[HSE] zinc-blende InP (F-43m), Ru on In's site, charge +1 (remark: from a small supercell, whose images affect the defect strongly): distance from Ru to P (the 4 nearest P) = 2.29 Å, stretching force constant between Ru and P (the 4 nearest P) = 8.4 eV/Å²